## pristine TiN(100) against an amorphous SiO2 surface carrying 4.1 OH groups per nm², initial uptake of Mo(C6H6)2 with no inhibitor, precursor at 10 Pa
transition-state theory on rev-vdW-DF2//r²SCAN+rVV10 (no better than guessing on published processes) results
remark: this method missed its lab check on sticking probabilities; first steps on ideal surfaces, not a film's selectivity; one patch of a glass that a learned potential made; the limits are for a further step that takes 1 s or no time; the slab has a lower form; this approach missed its lab check on selectivity; uptake on SiO2 may be too low
lower end of the estimated range of log10 of the TiN(100) versus SiO2 uptake-rate ratio at 150 °C: -4.5
lower end of the estimated range of log10 of the TiN(100) versus SiO2 uptake-rate ratio at 250 °C: -3.5
lower end of the estimated range of log10 of the TiN(100) versus SiO2 uptake-rate ratio at 350 °C: -2.9
upper estimate of the log10 relative uptake rate, TiN (100) versus SiO2, at 150 °C: -1.1
upper estimate of the log10 relative uptake rate, TiN (100) versus SiO2, at 250 °C: 1.8
upper estimate of the log10 relative uptake rate, TiN (100) versus SiO2, at 350 °C: 3.8

## polar dissociation of an isolated HNO3 molecule to HONO⁺ and O⁻ by electron impact, parent molecule: nitric acid
r²SCAN-D4//ωB97X-D3(BJ) results
remark: not checked against measurements
thermochemical reaction threshold ΔE(0 K): 12.58 eV

## SrNiGe (space group Pnma, No. 62), r2SCAN structure, axes b < a < c
HSE results
specific Sharvin conductance, (111) plane: 0.231 ×10¹⁵ S/m²

## one N atom replacing one O atom in a-InGaZnO4 cooled at a rate of 3 K ps⁻¹, at an O site originally bonded to Ga at 1.84 Å, In at 2.06 Å, In at 2.12 Å
DD-PBE0 results
remark: a learned potential made the glass; not checked against measurements, and a related check on crystals missed; one site in one model
(+/−) defect level below the bottom of the conduction band: 1.43 eV
(+/−) defect level above the top of the valence band: 2.16 eV

## the reaction SiOC(CF3)(CHC(CF3)(O))* → hfac* + Si* on Ru(0001), hfac: hexafluoroacetylacetonate
optB88-vdW//rev-vdW-DF2 results
remark: not checked against measurements
ΔE of reaction with adsorbates at infinite separation: 0.00 eV

## gas-phase dissociative electron attachment e⁻ + CoMe(CO) → Co(CO)⁻ + CH3
CCSD(T)//ωB97X-D3(BJ) results
remark: not checked against measurements
thermochemical reaction threshold ΔE(0 K): 1.84 eV

## gaseous TiCl4(OH2)
PBE0-D3(BJ) results
r_min(Ti–Cl), centre to ligand: 2.179 angstrom
maximum Ti-Cl distance between the central atom and its ligands: 2.218 angstrom
r(Ti-O) between the central atom and the ligand: 2.288 angstrom
intrinsic atomic orbital charge on the central Ti: 1.22 e
QTAIM charge on the central Ti: 2.12 e

## diamond cubic silicon, Ti at an interstitial site (Ti_i), charge +1, spin 3/2, about Td symmetry, nucleus: Si with 4 Si at 2.33 to 2.42 Å and 1 Ti at 2.47 Å, 2.47 Å from the atom with the most spin, mean of 4 alike
DD-PBE0 on HSE06 geometries results
net spin within the atom's Voronoi cell: 0.058 electrons